low-density amorphous InGaZnO4 (5.24 g/cm³), O atom (bonded to 2 In and 1 Zn; 3.96 Å from the defect) at an O vacancy (charge 0; the missing O was bonded to 3 In and 1 Zn; nearest metals In at 1.5 Å, In at 2.0 Å, Zn at 2.8 Å, In at 2.8 Å and In at 3.3 Å) | LAK on r2SCAN geometries (remark: such values missed their lab check; a learned potential made the glass) | nuclear quadrupole coupling constant C_Q of ¹⁷O -3.76 MHz
amorphous In-Ga-Zn oxide (In:Ga:Zn = 1:3:2), O atom (bonded to 1 In, 1 Ga and 1 Zn; 2.57 Å from the defect) at interstitial H (charge -1; as H on metal; nearest metals Zn at 1.7 Å, Zn at 1.7 Å, Ga at 2.8 Å, Ga at 3.0 Å and Ga at 3.4 Å) | DFT-r2SCAN (remark: such values missed their lab check; a learned potential made the glass; usually not the lowest form at this charge) | nuclear quadrupole coupling constant C_Q of ¹⁷O 4.76 MHz | electric field gradient asymmetry parameter 0.74